Computed values

Within OFR2, Hf3 N1 (space group P6322) is found to have a formation energy of -1.09 eV atom⁻¹. Within GGA-PBEsol, K4 Sb2 Zn1 (space group R-3m) ((10-10) biaxial strain, ε = +2%) is found to have a lowest q = 0 optical phonon frequency ν_opt (minus sign if imaginary) of 26.80 cm⁻¹.